DFT results

Within DFT-PBEsol, monoclinic Sc2AlInN4 in Cm is found to have a cell volume per atom of 10.8 Å3/atom.
monoclinic In3GaAlSb5 in Cm (+1.5% uniaxial strain along [100], other dimensions held) was studied in DFT-PBE, where its strain energy equals 1.756 meV atom⁻¹ and its axial stress under uniaxial loading (tensile positive) equals 1.134 GPa.
hexagonal Mn2SbPb in P-6m2 was studied in DFT (r2SCAN), where its N(E) within ~0.2 eV of EF equals 0.370 states/eV per atom, its average electron speed at the Fermi level equals 6.843 10⁵ m/s, its spin polarization near EF equals 15.76 % and its max. atomic spin moment ms equals 3.731 μ_B.
cubic perovskite strontium titanium trioxide (-3% biaxial strain in the (111) plane) was studied in PET-MAD-S 1.6 (machine-learned potential), where its strain energy equals 25.90 meV atom⁻¹ and its average in-plane stress (tensile positive) equals -12.05 GPa.